{"compound": "Nb3Co", "space_group": "Pm-3n", "method": "PBEsol", "DOS within ~0.4 eV of EF [states/eV per atom]": 1.046}